Calculated properties

Within r2SCAN on r2SCAN+rVV10 geometries, intact adsorbed SiMe2(NMe2)2 on 0.25 ML O(hcp)/Ru(0001)-(2×2) (adsorbed at a surface density of 0.99 × 10¹⁴ per cm²) is found to have a Φ_(surface+adsorbate) of 3.87 eV.